Formula & Symmetry & Functional & ΔE$_{f}$ [eV/atom] \\
\hline
Ti$_{8}$Nb$_{3}$SbO$_{26}$ & P1 & r²SCAN & -3.02 \\